DFT results

At the GFN1-xTB (tight binding) level, Nb<sub>8</sub>Mn (I4/mmm) shows a volume of 18.0 Å³/atom.

At the TM level, La<sub>2</sub>PdNiBi<sub>2</sub> (P-6m2) shows a ΔH<sub>f</sub> of -0.76 eV per atom.

According to WC, Ta<sub>2</sub>CrRu (Fm-3m) has a calculated band gap of 0.00 eV.

At the HSE06 level, NbMnGa (P6<sub>3</sub>/mmc) shows a calculated band gap of 0.00 eV.

According to PBEsol, BaSrCrSnO6 (F-43m) (+1.5% biaxial strain in the (001) plane) has a magnetization M of 0.20 μ_B/atom.

According to PET-OMat-S (machine-learned potential), Hf<sub>3</sub>Mn<sub>4</sub>Al (R-3m) has a volume of 15.1 Å³/atom.

At the r2SCAN level, Pu4As3P (Pm-3m) (+1.5% biaxial strain in the (001) plane, other dimensions held) shows a calculated band gap of 0.00 eV.

According to HSE06, CsSnH (P2<sub>1</sub>/m) has a calculated minimum direct band gap of 1.300 eV.